Calculated properties

BaSr$_2$Te$_2$S (C2/c) by HSE12s -> speed of sound (longitudinal, polycrystalline) 3.830 km/s, transverse sound velocity v$_t$ of the polycrystalline aggregate 2.232 km/s, θ$_D$ from the mean sound velocity 223.0 K
Au$_2$AgSn (P4/mmm), Pt at the Ag position (Pt$_{\mathrm{Ag}}$), 1/8 substitution by AM05 (remark: doubtful: it includes the strain energy of another functional's geometry) -> ΔE$_{sub}$ -0.09 eV
In3GaTe4 (R-3m), (11-20) surface, 10.7 Å film by r²SCAN -> average nearest-neighbour interatomic distance 2.898 Å, film thickness t from the outermost nuclear positions 9.658 Å, minimum interatomic distance 2.691 Å
vanadium oxydifluoride (Imm2), freestanding sheet, 3 layers thick by r²SCAN -> net spin moment 0.25 μB per atom
Zr$_3$Ag$_5$ (P4/mmm) by r²SCAN -> calculated energy band gap 0.00 eV
RbNbCl$_6$ (R$\bar{3}$) by r²SCAN -> calculated energy band gap 2.58 eV
HfTaTi$_2$Se$_8$ (Cm), freestanding sheet, 1L by HSE06+D3(BJ) -> calculated energy band gap 0.00 eV
Sc$_2$Nb$_3$Ge$_3$ (Amm2), As at the Ge position (As$_{\mathrm{Ge}}$) (site 2 of 4), 1/12 substitution by r²SCAN-L (remark: doubtful: it includes the strain energy of another functional's geometry) -> ΔE$_{sub}$ -0.45 eV